DFT results

| crystal | symmetry | case | method | remark | result |
|---|---|---|---|---|---|
| antiperovskite AlLa3C | - | -1.5% biaxial strain parallel to (001) | DFT-PBE | doubtful: the k-mesh, or the interpolation on it, may be too coarse | electronic DOS in a window of about ±0.2 eV centered on the Fermi energy 0.774 states/eV per atom |
| FeCuLi4O4 | P2/m, monoclinic | - | DFT-PBE | - | electronic DOS in a window of about ±0.2 eV centered on the Fermi energy 0.213 states/eV per atom; spin polarization near the Fermi level -98.83 % |